formula & space group & system & theory & remark & result \\
\hline
Ga7AlN6P2 & P3m1 & Sn at the P position (next to 1 Al and 3 Ga), substitution level 1/8 & r2SCAN+SOC & - & density of electronic states g(E) within roughly 0.4 eV on either side of the Fermi level 0.070 states/eV per atom \\
Ti3MoC3N & R3m & - & r²SCAN & - & density of electronic states g(E) within roughly 0.4 eV on either side of the Fermi level 0.350 states/eV per atom \\
Mg2NiAg & P4/mmm & Au substituting for Ag, 1 in 8 & HSE12s & - & density of electronic states g(E) within roughly 0.4 eV on either side of the Fermi level 0.320 states/eV per atom \\
Fe5Al & P4/mmm & Zn at the Al position, substitution level 1/4 & r²SCAN & - & density of electronic states g(E) within roughly 0.4 eV on either side of the Fermi level 0.606 states/eV per atom; electron spin polarization in an energy window around EF -49.95 %; net spin magnetization integrated over the cell 51.46 μB; largest local spin magnetic moment μ_spin 2.871 μB \\
RhCu8 & I4/mmm & Pt substituting for Cu (next to 10 Cu and 2 Rh), 1 in 24 & r2SCAN+SOC & - & density of electronic states g(E) within roughly 0.4 eV on either side of the Fermi level 0.485 states/eV per atom \\
HfTi2N & Cmmm & Pb substituting for Ti, 1 in 18 & WC & - & density of electronic states g(E) within roughly 0.4 eV on either side of the Fermi level 0.608 states/eV per atom \\
Zr2Cu3AgSi4 & C222 & - & GGA-PBEsol & doubtful: it relaxed to a cell whose proportions differ from the given one's by over 8% & density of electronic states g(E) within roughly 0.4 eV on either side of the Fermi level 0.267 states/eV per atom; ZrCu2Si2–ZrAg2Si2 mixing energy (I4/mmm endmembers as reference) 20.15 meV atom⁻¹ \\
Nb2W2S3Se5 & Pm & neutral W vacancy (next to 2 S and 4 Se), 24-atom cell & rVV10 & - & density of electronic states g(E) within roughly 0.4 eV on either side of the Fermi level 0.401 states/eV per atom \\
Ag2Sn & P-62m & - & r2SCAN+rVV10 & - & density of electronic states g(E) within roughly 0.4 eV on either side of the Fermi level 0.291 states/eV per atom \\
Rb2TiF5 & P4/mmm & Cl substituting for F (2-fold site), 1 in 20 & GGA-PBEsol & - & density of electronic states g(E) within roughly 0.4 eV on either side of the Fermi level 0.305 states/eV per atom; electron spin polarization in an energy window around EF 98.39 %; net spin magnetization integrated over the cell 4 μB; largest local spin magnetic moment μ_spin 0.747 μB \\
Cu3AsS4 & P-43m & Be substituting for As, 1 in 4 & BEEF-vdW & - & density of electronic states g(E) within roughly 0.4 eV on either side of the Fermi level 0.490 states/eV per atom \\
Nb3W2Mo2 & Fmmm & - & HISS & - & density of electronic states g(E) within roughly 0.4 eV on either side of the Fermi level 0.532 states/eV per atom \\